Formula	Space group	Case	Functional	Remark	Initial-state N 1s binding-energy shift from the perfect crystal (one atom 4.4 Å from the defect's centre, the higher in value of 2 sorts there) [eV]	Initial-state Si 2p binding-energy shift from the perfect crystal (one atom 4.8 Å from the defect's centre) [eV]	Initial-state N 1s binding-energy shift from the perfect crystal (one atom 5.5 Å from the defect's centre) [eV]
β-Si3N4	P63/m	C on Si's site next to P on Si's site, charge -1	r2SCAN meta-GGA	such values missed their lab check	-0.85	-0.27	-0.90